Computed values

Li3MnBi2 (I-42d) was studied in a learned potential, which relaxed it where DFT didn't, where its equilibrium volume predicted by a machine-learned interatomic potential equals 23.83 A^3/atom, its formation energy after relaxation with a machine-learned potential only equals -0.362 eV atom⁻¹ and its energy above the convex hull after relaxation with a machine-learned potential alone equals 71 meV per atom.
Within the learned potential PET-MAD, at its own relaxed structure and not DFT's, Ac7Pt4As6 (R-3m) is found to have an equilibrium volume predicted by a machine-learned interatomic potential of 28.03 A^3/atom, a formation energy after relaxation with a machine-learned potential only of -1.471 eV atom⁻¹ and an energy above the convex hull after relaxation with a machine-learned potential alone of 6 meV per atom.
Within a learned potential, which relaxed it where DFT didn't, Li2OsO4 (lithium osmium oxide) (I4_1md) is found to have an equilibrium volume predicted by a machine-learned interatomic potential of 9.22 A^3/atom, a formation energy after relaxation with a machine-learned potential only of -1.540 eV atom⁻¹ and an energy above the convex hull after relaxation with a machine-learned potential alone of 32 meV per atom.
Within the learned potential PET-MAD, at its own relaxed structure and not DFT's, Na2CuAlP2 (sodium copper aluminum phosphide) (P4_2/m) is found to have an equilibrium volume predicted by a machine-learned interatomic potential of 20.60 A^3/atom, a formation energy after relaxation with a machine-learned potential only of -0.503 eV atom⁻¹ and an energy above the convex hull after relaxation with a machine-learned potential alone of 65 meV per atom.
Within a learned potential, which relaxed it where DFT didn't, ordered Ba0.5Sr0.5F2 (Pnma) is found to have an equilibrium volume predicted by a machine-learned interatomic potential of 16.23 A^3/atom, a formation energy after relaxation with a machine-learned potential only of -4.170 eV atom⁻¹ and an energy above the convex hull after relaxation with a machine-learned potential alone of 62 meV per atom.
Within a learned potential, which relaxed it where DFT didn't, SrC2O2N2 (P1) is found to have an equilibrium volume predicted by a machine-learned interatomic potential of 11.99 A^3/atom and an energy above the convex hull after relaxation with a machine-learned potential alone of 107 meV per atom.
Within a learned potential, which relaxed it where DFT didn't, LaTi2Fe2O (lanthanum titanium iron oxide) (P4/mmm) is found to have an equilibrium volume predicted by a machine-learned interatomic potential of 15.26 A^3/atom, a formation energy after relaxation with a machine-learned potential only of -0.864 eV atom⁻¹ and an energy above the convex hull after relaxation with a machine-learned potential alone of 384 meV per atom.
Within a learned potential, which relaxed it where DFT didn't, SBr2 (P-4) is found to have an equilibrium volume predicted by a machine-learned interatomic potential of 35.24 A^3/atom, a formation energy after relaxation with a machine-learned potential only of 0.066 eV atom⁻¹ and an energy above the convex hull after relaxation with a machine-learned potential alone of 89 meV per atom.